With r2SCAN+rVV10, we obtain for a (100) slab of OsSc3C4 [Immm] a γ_surf of 2.57 J/m^2.